reaction Ir(hfac)(CO)2* → Ir(CO)2* + hfac* on Ir(111) precovered with 1.2 hfac per nm², 1.61 nm² cell, hfac: hexafluoroacetylacetonate
functional: harmonic transition-state theory on RPBE//rev-vdW-DF2
remark: the barrier may be too high, as the path starts above the reactants' lowest state; DFT didn't follow the whole path; may be too fast, as any rise to the separated fragments isn't counted
log10 of the forward rate coefficient in s⁻¹ at 200 °C: -18.1
log10 of the forward rate coefficient in s⁻¹ at 300 °C: -12.9
log10 of the forward rate coefficient in s⁻¹ at 400 °C: -9.2
log10 of the reactive sticking coefficient at 300 °C, neglecting site blocking by the layer: -28.3

the reaction Mo(C6H6)2* → Mo(cyclo[CCHCHCHCHCH])(C6H6)* + H* on Mo(321) precovered with 10.8 NH per nm², 1.67 nm² cell
functional: harmonic transition-state theory on r2SCAN+rVV10//rev-vdW-DF2
remark: the same calculation in rev-vdW-DF2 missed its lab check on clean surfaces' barriers; an adsorbed state may be short-lived; it may split as it lands; may be too fast, as any rise to the separated fragments isn't counted
log10 of the forward rate coefficient in s⁻¹ at 200 °C: 6.8
log10 of the forward rate coefficient in s⁻¹ at 300 °C: 7.8
log10 of the forward rate coefficient in s⁻¹ at 400 °C: 8.5

reaction of adsorbed Rh(acac) with adsorbed O to give adsorbed Rh and adsorbed CH$_3$C(O)$_2$CHC(CH$_3$)O on Rh(100), acac: acetylacetonate
functional: harmonic transition-state theory on r2SCAN+rVV10//rev-vdW-DF2
remark: the same calculation in rev-vdW-DF2 missed its lab check on barriers
common logarithm of the rate constant of the forward reaction in s⁻¹ per site, at 200 °C and unit coverages: -4.6
common logarithm of the rate constant of the forward reaction in s⁻¹ per site, at 300 °C and unit coverages: -1.6
common logarithm of the rate constant of the forward reaction in s⁻¹ per site, at 400 °C and unit coverages: 0.5
log10 of the backward rate constant in site⁻¹ s⁻¹ at 300 °C and unit coverages: 6.1

elementary step CH$_3$CH(CH$_3$)OH* → CH$_3$CH(CH$_3$)O* + H* on CH$_2$CHCH$_2$-covered Ru(0001) with 2.9 preadsorbed CH$_2$CHCH$_2$ per nm², supercell area of 1.02 nm²
functional: harmonic transition-state theory on RPBE//rev-vdW-DF2
remark: may be too fast, as any rise to the separated fragments isn't counted; the reactant is unbound in this method, so this means little
log10 of the forward rate coefficient in s⁻¹ at 200 °C: 7.6
log10 of the forward rate coefficient in s⁻¹ at 300 °C: 8.5
log10 of the forward rate coefficient in s⁻¹ at 400 °C: 9.2